Calculated properties

According to DD-RSH-CAM, interstitial Ag in ScAl7N8 in Cm (an ordered alloy) has a distance between Ag and its nearest neighbor N in the +3 charge state of 2.05 angstrom, a distance between Ag and its nearest neighbor N in the +2 charge state of 1.99 angstrom, a distance between Ag and its nearest neighbor N in the +1 charge state of 2.05 angstrom, a distance between Ag and its nearest neighbor N in the -1 charge state of 2.13 angstrom and a distance between Ag and its nearest neighbor N in the -2 charge state of 2.18 angstrom. At the HSE level, an Ag substitutional on C (AgC) in orthorhombic silicon carbodiimide nitride in No. 41 shows a distance between Ag and its nearest neighbor N in the -2 charge state of 2.00 angstrom, a displacement of Ag from the lattice site in charge state -2 of 0.79 angstrom, a distance between Ag and its nearest neighbor N in the -3 charge state of 2.05 angstrom and a displacement of Ag from the lattice site in charge state -3 of 0.79 angstrom. At the DD-RSH-CAM level, Ag on Al's site in YAl3N4 in Cm (an ordered alloy, on the 2a site with 4 N neighbours at a mean 1.96 Å) shows a distance between Ag and its nearest neighbor N in the +4 charge state of 2.18 angstrom, a displacement of Ag from the lattice site in charge state +4 of 1.04 angstrom, a distance between Ag and its nearest neighbor N in the +3 charge state of 2.20 angstrom, a displacement of Ag from the lattice site in charge state +3 of 0.94 angstrom, a distance between Ag and its nearest neighbor N in the 0 charge state of 2.31 angstrom and a displacement of Ag from the lattice site in charge state 0 of 0.21 angstrom. At the HSE level, interstitial Ag (Ag_i) in anosovite-type tritantalum pentanitride shows a distance between Ag and its nearest neighbor N in the +3 charge state of 2.07 angstrom and a distance between Ag and its nearest neighbor N in the +1 charge state of 2.44 angstrom. At the HSE level, Ag on B's site in BN in F-43m (remark: this charge state isn't settled) shows a distance between Ag and its nearest neighbor N in the -2 charge state of 1.94 angstrom and a displacement of Ag from the lattice site in charge state -2 of 0.01 angstrom.